Calculated properties

ordered Ga₀.₂₅Al₀.₇₅P in P4̄3m, Fe substitutional on Ga (Fe_Ga), an ordered alloy
functional: r²SCAN
Bader charge on Fe for defect charge state q = 0: 0.96 e
Bader charge on Fe for defect charge state q = -1: 0.82 e